Computed values

Calculations on RbScCr2O8 [P-3m1] with r2SCAN meta-GGA (remark: has imaginary modes) yield a static k value of 9.